Calculated properties

Within DFT-r2SCAN, Sr₂AuIn₈ [P4/mmm] is found to have an ε_1 at 633 nm of -21 and an imaginary part of the dielectric function at 633 nm of 18.

Y₃Te₂Se [C2/m] was studied in r2SCAN+rVV10, where its ε_1 at 633 nm equals -3.8 and its imaginary part of the dielectric function at 633 nm equals 5.5.

Ba2MgAg4Al3 [P-4m2] was studied in DFT-r2SCAN, where its ε_1 at 633 nm equals -11 and its imaginary part of the dielectric function at 633 nm equals 15.

Y₂Se [P3̄m1] was studied in r2SCAN+rVV10, where its ε_1 at 633 nm equals 4.2 and its imaginary part of the dielectric function at 633 nm equals 8.1.

Within r2SCAN+rVV10, Ca₄Pt [Cmce] is found to have an ε_1 at 633 nm of -8.1 and an imaginary part of the dielectric function at 633 nm of 6.7.

Sr2ScAg3Sb4 [P-4m2] was studied in r2SCAN+rVV10, where its ε_1 at 633 nm equals 9.0 and its imaginary part of the dielectric function at 633 nm equals 11.

Mg₂RhIr [Fm3̄m] was studied in DFT-r2SCAN, where its ε_1 at 633 nm equals -8.2 and its imaginary part of the dielectric function at 633 nm equals 9.1.

ScRu4Ge3 [I4/mmm] was studied in DFT-r2SCAN, where its ε_1 at 633 nm equals 15 and its imaginary part of the dielectric function at 633 nm equals 15.

BaMgAgGa2 [Imm2] was studied in DFT-r2SCAN, where its ε_1 at 633 nm equals 6.6 and its imaginary part of the dielectric function at 633 nm equals 27.

Ce₂NiB₁₀ [Pbam] was studied in DFT-r2SCAN, where its ε_1 at 633 nm equals 2.3 and its imaginary part of the dielectric function at 633 nm equals 14.

Within DFT-r2SCAN, NiCu₃ [R3̄m] is found to have an ε_1 at 633 nm of -13 and an imaginary part of the dielectric function at 633 nm of 17.

Y₂Au₂Si₃ [Cmcm] was studied in DFT-r2SCAN, where its ε_1 at 633 nm equals 6.2 and its imaginary part of the dielectric function at 633 nm equals 23.

La₂Ni₃CuP₄ [P4̄m2] was studied in DFT-r2SCAN, where its ε_1 at 633 nm equals 4.7 and its imaginary part of the dielectric function at 633 nm equals 15.

Ti₃BiH [Pm3̄m] was studied in DFT-r2SCAN, where its ε_1 at 633 nm equals 0.94 and its imaginary part of the dielectric function at 633 nm equals 20.

Within DFT-r2SCAN, CuPtSbS₂ [Cmc2₁] is found to have an ε_1 at 633 nm of 7.0 and an imaginary part of the dielectric function at 633 nm of 14.

Sc₆AgAu₅ [Cmmm] was studied in DFT-r2SCAN, where its ε_1 at 633 nm equals -3.2 and its imaginary part of the dielectric function at 633 nm equals 6.1.

Heusler Co2HfSn [Fm-3m] was studied in DFT-r2SCAN, where its ε_1 at 633 nm equals 26 and its imaginary part of the dielectric function at 633 nm equals 16.

AgAl₆ [R3̄] was studied in DFT-r2SCAN, where its ε_1 at 633 nm equals -33 and its imaginary part of the dielectric function at 633 nm equals 33.

CaLaAg₂ [P4/mmm] was studied in DFT-r2SCAN, where its ε_1 at 633 nm equals -5.7 and its imaginary part of the dielectric function at 633 nm equals 8.9.

Within DFT-r2SCAN, Zr₄WZn₃ [P4/mmm] is found to have an ε_1 at 633 nm of 6.5 and an imaginary part of the dielectric function at 633 nm of 21.

Within DFT-r2SCAN, Mg2CuAg [P4/mmm] is found to have an ε_1 at 633 nm of -17 and an imaginary part of the dielectric function at 633 nm of 21.

Within DFT-r2SCAN, La2Zn4InGa3 [P-4m2] is found to have an ε_1 at 633 nm of 0.68 and an imaginary part of the dielectric function at 633 nm of 26.

LaNiSb₂ [P4/nmm] was studied in DFT-r2SCAN, where its ε_1 at 633 nm equals 1.9 and its imaginary part of the dielectric function at 633 nm equals 11.

Within DFT-r2SCAN, UCo3B2 [P6/mmm] is found to have an ε_1 at 633 nm of 2.0 and an imaginary part of the dielectric function at 633 nm of 27.